Simulation summary

Compound; Symmetry; Functional; Remark; ΔH_mix relative to Ga2AlAs3 (F222) and Ga2AlP3 (F222) [meV per atom]
monoclinic Ga2AlAsP2; C2; PBEsol; doubtful: the cell and its end members may not have kept one structure; 9.842